GeSc$_{2}$Te$_{4}$(100) [I-4m2, #119], 8.9 Å thick / PBEsol / ionization energy 4.82 eV
intermetallic Ru$_{2}$Pt [R32, #155], Au$_{\mathrm{Ru}}$ (next to 6 Pt and 6 Ru), on 1 of 16 sublattice sites / LDA (remark: doubtful: it includes the strain energy of another functional's geometry) / substitution energy E$_{sub}$ 1.28 eV